We ran DFT-r2SCAN on hydrogen at the (001) twist boundary (Σ5) of fcc iridium (GB solute coverage = 1.35 atoms nm⁻²) (remark: this method missed its lab check) and found that its ΔE_seg of the lowest-energy segregation site vs. the most stable bulk Ir site (negative = favourable) is -0.73 eV.